Calculated properties

When monoclinic Li$_{4}$Sb$_{2}$S$_{7}$ [#5] is calculated with r2SCAN, the theoretical density is 2.66 g cm⁻³, the formation energy ΔE$_{cp}$ relative to the most competing phases is 70 meV/atom and the cohesive energy (E$_{coh}$) is 3.25 eV per atom.
When rhombohedral (POCl$_{3}$)(P$_{4}$O$_{9}$) [#160] is calculated with r²SCAN+D4, the theoretical density is 2.21 g cm⁻³ and the formation energy ΔE$_{cp}$ relative to the most competing phases is 64 meV/atom.